{"formula": "TaTiW2", "sg": "F-43m", "xc": "SevenNet-0 (machine-learned potential)", "cell volume per atom [Å^3/atom]": 17}
{"formula": "C2HfSi", "sg": "R3m", "xc": "DFT (PBEsol)", "remark": "doubtful", "directionally averaged hole effective mass (harmonic mean) [m_e]": 1.258}
{"formula": "AsSbSeTe2", "sg": "C2/m", "xc": "PBE+D3(BJ)", "calculated electronic band gap [eV]": 0.0}
{"formula": "HfN (hafnium mononitride)", "sg": "P-6m2", "case": "at a pressure of 5 GPa", "xc": "DFT (PBEsol)", "mean density of states in a window of roughly ±0.2 eV centred on EF [states/eV per atom]": 0.728, "relative enthalpy ΔH vs. the P63/mmc polymorph [meV atom⁻¹]": 385.6}
{"formula": "In2SSe", "sg": "Pm", "case": "biaxially strained by -1.2% in the (001) plane", "xc": "HSE06@PBE", "calculated electronic band gap [eV]": 1.4}
{"formula": "MgO2Zn", "sg": "R3m", "case": "+1.2% uniaxial strain parallel to [11-20]", "xc": "DFT (PBE)", "remark": "without LO-TO splitting", "top zone-centre optical mode [cm⁻¹]": 526}
{"formula": "Au2Bi2Pb", "sg": "Cmcm", "case": "fixed Au2PbSb2 cell", "xc": "DFT (PBE)", "mean distance to the closest neighbouring atom [Å]": 2.750, "mean distance d_avg of the 4 nearest atoms from the Bi site [Å]": 2.991}
{"formula": "cubic SrZrO3", "sg": "Pm-3m", "xc": "DFT (PBEsol)", "calculated lowest direct bandgap [eV]": 3.558}
{"formula": "GeSi", "sg": "P63/mmc", "xc": "DFT (PBE)", "vL (polycrystal) [km/s]": 4.803, "transverse wave speed cT in a polycrystalline solid [km/s]": 2.366, "θD from elastic constants [K]": 299.9}
{"formula": "ZrTiN2O", "sg": "Cc", "case": "-3% biaxial strain in the (001) plane", "xc": "r2SCAN meta-GGA", "remark": "doubtful", "directionally averaged hole effective mass (harmonic mean) [m_e]": 1.771}
{"formula": "As2BGa", "sg": "P3m1", "case": "fixed GaBP2 cell", "xc": "WC", "mean density of states in a window of roughly ±0.2 eV centred on EF [states/eV per atom]": 0.095}
{"formula": "BeSeTeZn", "sg": "Pmm2", "case": "biaxially strained by +2.4% in the (100) plane", "xc": "PBE+D3(BJ)", "remark": "doubtful", "average electronic part of the relative permittivity": 7.045}